DFT results

At the SevenNet-l3i5+D3(BJ) (machine-learned potential) level, high-temperature tetragonal niobium oxyphosphate shows a formation energy per atom of -2.4 eV atom⁻¹. At the SevenNet-l3i5 (machine-learned potential) level, CsAuO (I4/mmm) shows a formation energy per atom of -0.8 eV atom⁻¹.